{"formula": "a parallel bilayer of InSe in AbbA AbbA stacking", "case": "at -1% biaxial strain, sites lettered from the bottom, anions in capitals", "xc": "HSE06-D3(BJ) on r2SCAN+rVV10 geometries", "remark": "not checked against measurements; sensitive to the layer spacing, which this method didn't relax", "energy relative to AbbA BccB stacking [meV per unit cell]": 131.92}